{"formula": "tetragonal CdZn2Te3(100) surface", "sg": "I-4m2", "case": "d_slab = 11.0 Å", "xc": "MACE-MPA-0 (machine-learned potential)", "E_surf [J/m^2]": 0.18}
{"formula": "rhombohedral ordered LiTa0.5Nb0.5O3", "sg": "R-3", "xc": "GGA-PBEsol", "unit-cell parameter a [angstrom]": 5.166, "c-axis length [angstrom]": 13.73, "density ρ [g/cm^3]": 6.025, "mean nearest-neighbour (NN) spacing [angstrom]": 1.982, "shortest interatomic distance d_min [angstrom]": 1.979}